First-principles data

[r²SCAN+rVV10] α-cristobalite SiO2(101) surface with 4.9 single silanol groups/nm², reaction O-GaMe2* + iPrOH → O-GaMe(OiPr)* + CH4 (co-reactant's ligand exchange; following O-H* + GaMe3 → O-GaMe2* + CH4; the grafted Ga is bonded to one O and one OH of the surface), simulation cell of area 1.63 nm² (remark: charges from the smooth valence density): Bader charge on the reacting Ga atom in the transition state = 1.60 e, Bader charge on the reacting C atom in the transition state = -0.51 e